DFT results

Within r²SCAN, ordered Hg0.4Cd0.4Zn0.2Se [C2, no. 5] is found to have a density of 6.51 g/cm³, an energy above competing phases of 9 meV/atom and a cohesive energy of 2.29 eV/atom.

Gd2TiO5 [Pnma, no. 62] was studied in r2SCAN+U, where its density equals 6.59 g/cm³ and its energy above competing phases equals -25 meV/atom.